Calculated properties

| crystal | space group | case | theory | remark | result |
|---|---|---|---|---|---|
| NbTaLi$_2$O$_6$ | C2 | +1% biaxial strain in the (100) plane, other dimensions held | SevenNet-l3i5 (machine-learned potential) | - | elastic strain energy 1.187 meV atom⁻¹; mean in-plane normal stress in the tension-positive convention 1.470 GPa |
| AgNaF$_2$ | P4/mmm | - | PET-MAD-S 1.6 (machine-learned potential) | without LO-TO splitting | ω$_{max}$(Γ) 289 cm-1 |